## W2ReS3Se3 (space group #8), ultrathin sheet, number of layers: 2
r2SCAN+D3(BJ)-ATM results
remark: doubtful
workfunction: 3.79 eV

## FeCo2 (space group C2/m), (110) surface, 3.4 Å film
r²SCAN results
workfunction: 4.09 eV